Calculated properties

| Crystal | Space group | Functional | Result |
|---|---|---|---|
| NiAlS2 | I212121 | DFT (r2SCAN) | electron DOS mass m_de 3.7 mₑ; effective DOS N_c (T = 300 K) 1.8e+20 cm⁻³; gap to the next-higher conduction band in the same spin channel 0.11 eV; exchange splitting between the conduction band minima of the two spin channels 1.28 eV; effective mass of a hole (m*_h) 1.1 mₑ; valence-band density-of-states effective mass 0.67 mₑ |
| Nb3 Sb2 Ti3 | R32 | DFT (r2SCAN) | elastic stiffness C11 210 GPa; elastic stiffness C12 123 GPa; elastic stiffness C13 123 GPa; elastic stiffness C33 212 GPa; elastic stiffness C44 61.4 GPa; elastic stiffness C14 16.6 GPa |
| Hf1 Ho2 Rb2 S6 | C2/m | r2SCAN+rVV10 | m_h* along b 0.54 mₑ; hole effective mass along [100] 0.58 mₑ; out-of-plane hole effective mass (⊥ ab) 21 mₑ |
| Cl3 I1 La4 O4 | P4mm | hybrid DFT (HSE06) | calculated minimum direct band gap 4.82 eV; calculated E_gap with SO coupling 4.49 eV; calculated E_g^dir (with SOC) 4.49 eV |
| Al4 Ca1 Ga2 | P4₂/mnm | DFT (r2SCAN) | Drude plasma frequency 5.33 eV; root mean square (RMS) electron velocity on the Fermi surface 9.81 ×10⁵ m/s; resistivity–mean free path product (ρλ) 18.0 ×10⁻¹⁶ Ω m²; minimum plasma frequency 4.74 eV; plasma frequency along the direction where it is highest 6.34 eV; ρλ product along the best axis 12.5 ×10⁻¹⁶ Ω m² |
| Ag1 Cu1 Ge1 Hg1 Se4 | I4̄ | r2SCAN+rVV10 | g(E_F) 0.005 per eV per atom |
| CaLa2Te4 | P2/m | r2SCAN+rVV10 | m_e* along [101] 0.31 mₑ; electron effective mass along [010] 0.31 mₑ; m_e* along [101̄] 2.5 mₑ |
| Cs4 K1 O12 Pu3 | I4/m | r2SCAN+U | net magnetization 0.25 Bohr magnetons per atom |